| formula | symmetry | theory | formation energy [eV per atom] |
|---|---|---|---|
| TiTa2Mo | F-43m | LAK | 0.03 |
| Ti2NiAl3 | R-3m | MACE-MPA-0 (machine-learned potential) | -0.51 |
| Fe5Ni6Ge | C2/m | PBEsol | -0.10 |
| In7P3As3Sb | Imm2 | PET-OMAD-S (machine-learned potential) | -0.17 |